DFT results

crystal & space group & system & method & result \\
\hline
SnCdS2 & P4/mmm & +1% uniaxial strain along [100] & r2SCAN & volume 22.3 A^3/atom \\
tetragonal PrBiTe$_{2}$Cl$_{2}$ & No. 99 & +0.5% uniaxial strain along [110] & PBE+D3(BJ) & largest atomic spin magnetic moment 1.940 Bohr magnetons \\
trigonal ordered GaP$_{0.5}$As$_{0.5}$ & No. 156 & on the lattice of In2PAs & GFN1-xTB (tight binding) & Hill-averaged shear modulus G$_{H}$ 26.13 GPa; modulus of elasticity (Hill average) 59.68 GPa; second-order elastic constant C$_{11}$ 65.94 GPa; second-order elastic constant C$_{12}$ 12.33 GPa; second-order elastic constant C$_{13}$ 6.76 GPa; second-order elastic constant C$_{33}$ 66.60 GPa \\
monoclinic ordered Hf$_{0.5}$Ti$_{0.5}$Mo & No. 10 & at 3 GPa & PBEsol & volume 16.3 A^3/atom \\
rhombohedral Sc$_{2}$GaAlO$_{6}$ & No. 146 & - & PBEsol & lattice parameter a 5.123 Å; lattice constant c 13.47 Å; density 4.600 g/cm3; avg. NN distance r$_{NN}$ 1.938 Å \\
cubic Zr$_{3}$Fe$_{3}$B & No. 227 & - & PBE & largest atomic spin magnetic moment 2.250 Bohr magnetons \\
rhombohedral FePO$_{3}$ & No. 160 & -1% biaxial strain in the (0001) plane & PBEsol & total magnetic moment per atom 0.00 μB per atom \\
SrZrO2Br2 & P4mm & - & PBE+D3(BJ) & density 5.079 g/cm3; avg. NN distance r$_{NN}$ 2.493 Å; lattice parameter a 3.768 Å; lattice constant c 8.534 Å; average Sr-site bond length (4 nearest neighbors) 2.488 Å \\
tetragonal PbZrO$_{2}$Se & No. 123 & - & PBE & m$_{h}$* (harmonic average over directions) 0.187 m_0 \\
LiZnBiS4 & I-4 & at 0.5 GPa & PBE+D3(BJ) & calculated E$_{gap}$ 0.68 eV \\
KNaCl2 & P-3m1 & -0.75% biaxial strain in the (0001) plane & LDA & volume 23.7 A^3/atom \\
Cu2GaAlO4 & Pnnm & -1.5% biaxial strain in the (001) plane & PBEsol & volume 10.2 A^3/atom \\
AlInP2 & P3m1 & - & PET-OMAD-S (machine-learned potential) & formation energy from the elements -0.17 eV/atom \\
CaMnO3 & Pnma & spins alternating (110) planes & PBE & total magnetic moment per atom 0.00 μB per atom \\
hexagonal Rb$_{3}$Mg$_{2}$FeF$_{9}$ & No. 194 & - & r2SCAN & total magnetic moment per atom 0.27 μB per atom \\
BaPbZr2O6 & Pmm2 & +3% uniaxial strain along [001] & LDA & volume 14.3 A^3/atom \\